First-principles data

trigonal tungsten cobalt platinum silicide W₂CoPt₂Si₄ (P3m1); HSE06; calculated energy gap: 0.0 eV
Au7Li (I4/mmm); HISS; calculated energy gap: 0.0 eV
tetragonal RuPb₂ intermetallic (P4/mmm); MACE-MPA-0 (machine-learned potential); elastic stiffness coefficient c44: 4.47 GPa; isotropic Poisson ratio (VRH): 0.362
monoclinic Ti₂RhNi₈ intermetallic (C2/m); PBEsol (remark: without LO-TO splitting); maximum zone-center phonon frequency (no LO-TO splitting): 279 cm-1